First-principles data

- MgSiN2 [R3m], ε_biax = -3% in the (0001) plane: AM05 (remark: doubtful) hole conductivity effective mass (directional harmonic mean) 0.841 mₑ
- CsMnSnO4 [Pna21]: r2SCAN meta-GGA largest atomic spin magnetic moment 3.620 μ_B